r²SCAN gives ScInGa2Se6 [Imm2] a volume of 25 Å³/atom.
r2SCAN+rVV10 gives ordered W0.5Mo0.5S0.5Te1.5 [P3m1] a volume of 24 Å³/atom.